DFT results

Crystal; Symmetry; Method; Result
Br2Cl2Cs2Mg; I4/mmm; revPBE0; "single-crystal elastic constant C44 4.22 GPa; highest Γ-point phonon frequency of the simulation cell 232.2 cm^-1; Cs2MgCl4–Cs2MgBr4 mixing energy (I4/mmm endmembers as reference) -9.220 meV per atom; VRH Poisson's ratio 0.262; polycrystalline P-wave velocity 2.533 km/s; polycrystalline shear wave velocity 1.439 km/s"
CdTe2Zn; I-42d; PET-OMat-S (machine-learned potential); "single-crystal elastic constant C44 23.72 GPa; VRH Poisson's ratio 0.301; polycrystalline P-wave velocity 3.340 km/s; polycrystalline shear wave velocity 1.782 km/s; Debye temperature (elastic) 185.2 K"
BaCrS3; P63/mmc; DFT-PBEsol; "single-crystal elastic constant C44 -0.05 GPa; maximum atom-resolved spin moment 1.717 μ_B"
PdPt2Ti2; P4/mbm; EAM (force field); "single-crystal elastic constant C44 43.17 GPa; VRH Poisson's ratio 0.423"